First-principles data

Within HISS, Re$_{\mathrm{Hf}}$ in monoclinic hafnium oxide (spin magnetic moments of 1 and 2 μB in charge states +2 and +1, respectively) (remark: such values missed their lab check) is found to have a luminescence band width at 0 K for capture of an electron by the defect with charge +2 of 0.57 eV.